| formula | case | functional | remark | ¹⁷O C_Q [MHz] |
|---|---|---|---|---|
| InGaZnO4 in the amorphous phase | O atom (bonded to 1 In, 1 Ga and 2 Zn; 3.27 Å from the defect) at interstitial H (charge -1; as H on metal; nearest metals In at 1.9 Å, In at 1.9 Å, Ga at 2.8 Å, Ga at 2.8 Å and Zn at 3.2 Å) | LAK on r2SCAN geometries | such values missed their lab check; a learned potential made the glass; usually not the lowest form at this charge; includes a lasting rearrangement of the glass | 4.37 |